{"formula": "Zn4SSe3", "sg": "P-4m2, tetragonal", "case": "Cd incorporated on the Zn sublattice (next to 4 Se), 1 in 16", "xc": "DFT-LDA", "computed maximum gap around the Fermi energy [eV]": 1.129, "computed electronic gap between occupied and empty levels [eV]": 1.129}
{"formula": "Cd4Mg2S3Se3", "sg": "P2/m, monoclinic", "case": "neutral missing Cd atom (site 2 of 3), 24-atom cell", "xc": "HSE", "remark": "doubtful: the moment doesn't fit the electron count, so bands are partly filled on this k-mesh", "computed maximum gap around the Fermi energy [eV]": 1.232, "computed electronic gap between occupied and empty levels [eV]": 0.000, "cell spin magnetic moment [Bohr magnetons]": 0.505, "maximum site-projected spin moment [Bohr magnetons]": 0.045}